Within GGA-PBEsol, Cd2Zn3O5 [Cm] (remark: without LO-TO splitting) is found to have a highest-frequency Γ mode without LO–TO splitting of 533 cm⁻¹.

Pb4CdSe2Te3 [R3m] was studied in r²SCAN (remark: without LO-TO splitting), where its highest-frequency Γ mode without LO–TO splitting equals 142 cm⁻¹.